Crystal	Symmetry	System	Method	Remark	Heat of formation [eV atom⁻¹]
tin monophosphide	P-3m1	-	revTPSS	doubtful: it includes the strain energy of another functional's geometry	0.00
YbTlSSe	R3m	-	DFT (PBEsol)	doubtful	-1.21
NiAuMg2	P4/mmm	-	MACE-MPA-0 (machine-learned potential)	-	-0.35
gallium antimonide	-	ultrathin sheet	rev-vdW-DF2	-	0.22
HfTiNbN3	P3m1	-	DFT (PBE)	doubtful: it includes the strain energy of another functional's geometry	-1.44
MnFeCoNi2	Pc	m/n superlattice, m = 2, n = 2	RPBE	doubtful: it includes the strain energy of another functional's geometry	0.03
CoCuP4	P-1	-	DFT-LDA	-	-0.28
MoVTe2Se2	P3m1	-	DFT-LDA	doubtful: it includes the strain energy of another functional's geometry	-0.46